{"compound": "amorphous InGaZnO4", "system": "one Ne atom", "method": "r2SCAN on r2SCAN+rVV10 geometries", "remark": "not checked against measurements; a learned potential made the glass; in some cells a lower path may be missing, or the top is approximate, as no saddle converged", "activation energy for permeation, from the gas phase to the top of the easiest path through the glass (median of 5 cells) [eV]": 2.54, "median diffusion barrier over 5 cells (highest point on the lowest-barrier path through the glass, relative to the lowest-energy site) [eV]": 1.91}